First-principles data

Calculations on the (110) surface of α-Sn (Fd-3m) (9.5 Å film, hydrogen-capped) with LDA yield an ionisation energy of 4.63 eV.
Calculations on NiCuAl3 (P3m1) with LAK yield an average DOS within approximately ±0.4 eV of the Fermi level of 0.199 states/eV per atom.
With rev-vdW-DF2, we obtain for Janus SnSSe a calculated minimum direct energy gap of 1.082 eV.
With PET-OMAD-S (machine-learned potential), we obtain for the MnP-type chromium phosphide(001) surface (8.8 Å thick film) a surface formation energy of 2.49 J/m².